Computed values

r²SCAN on r²SCAN+rVV10 geometries run on isolated slab with 4 metal-atom layers built from bulk ferroelectric Pca21 HfO2 in the (010) orientation, polar axis c, with 2 H2O taken up on each face per 26 Å² cell (remark: not checked against measurements) finished: formation energy relative to monoclinic P21/c bulk and gas-phase H2O at 0 K = -14.5 meV per cation, E(parent bulk) − E(monoclinic P21/c bulk) = 61.7 meV per cation